ZrSi2 (space group Cmcm), off-center O on Si's site, the 4c Si site whose nearest neighbor is Si at 2.60 Å
functional: r²SCAN
remark: not checked against measurements
relative formation energy of O (most stable site = 0) under extreme Si-rich conditions, at which a native defect forms at no energy cost: 2.04 eV